formula, symmetry, system, lab value, theory, result
cubic SrTiO3, "Pm-3m, cubic", "In_Ti, 1 in 8", -, GGA-PBE, substitution energy E_sub 7.16 eV
rhombohedral ordered SnS1.5Te0.5, "R-3m, rhombohedral", "Va_S (q = 0), 24-atom cell, from the pure elements", -, SevenNet-l3i5 (machine-learned potential), E_f 0.48 eV
wurtzite CuCl, "P63mc, hexagonal", "(11-20) slab, 5.6 Å film", -, PET-OMat-S (machine-learned potential), E_surf -0.04 J m⁻²
ferroelectric LiNbO3, "R3c, rhombohedral", "(11-20) slab, 5.2 Å film", LiNbO3 (R3c): electron affinity = 1.5 eV, LDA, E_vac − E_CBM 3.08 eV
NiGa2S4, -, "Va_S (q = 0) (4-fold site) in a sheet, 28-atom cell, from the pure elements", -, GGA-PBE, E_f 1.38 eV
cubic PtBiTe, "P213, cubic", "(0 0 1) slab, 6.8 Å film", -, GGA-PBE, mean nearest-neighbour (NN) spacing 2.709 Å; height difference between the highest and lowest nuclei in the film 5.340 Å; closest atom–atom distance 2.647 Å
InP, -, "(1 1 0) slab, 6.2 Å film", "bulk InP (zincblende, F-43m): band gap = 1.42 eV (direct)", GGA-PBEsol, calculated VBM–CBM gap 0.51 eV
SnGeTe2, R3m, -, -, GGA-PBEsol, calculated minimum direct energy gap 0.314 eV